First-principles data

Calculations on Fe substituting for Ir (site 2 of 2) in TiCrIr6 in P-6m2 (1 in 18) with PBEsol yield a substitution energy of 0.55 eV.